{"compound": "AlNi", "space_group": "P4/mmm", "method": "revPBE", "c-axis resistivity–mean free path product [10⁻¹⁶ Ω m²]": 7.532}
{"compound": "AlIn", "space_group": "P4/mmm", "method": "PBE+D3(BJ)", "c-axis resistivity–mean free path product [10⁻¹⁶ Ω m²]": 5.069}
{"compound": "L10 AgPd", "space_group": "P4/mmm", "method": "PBE", "c-axis resistivity–mean free path product [10⁻¹⁶ Ω m²]": 11.77}
{"compound": "AlAg", "space_group": "No. 123", "method": "LDA", "c-axis resistivity–mean free path product [10⁻¹⁶ Ω m²]": 8.142}
{"compound": "LiCa", "space_group": "No. 123", "method": "PBE", "c-axis resistivity–mean free path product [10⁻¹⁶ Ω m²]": 10.91}
{"compound": "LiAg", "space_group": "P4/mmm", "method": "revPBE", "c-axis resistivity–mean free path product [10⁻¹⁶ Ω m²]": 10.44}
{"compound": "AlB2-type HfB2", "space_group": "No. 191", "method": "PBEsol", "c-axis resistivity–mean free path product [10⁻¹⁶ Ω m²]": 22.99}
{"compound": "hcp Mg", "space_group": "P63/mmc", "method": "PBEsol", "c-axis resistivity–mean free path product [10⁻¹⁶ Ω m²]": 8.912}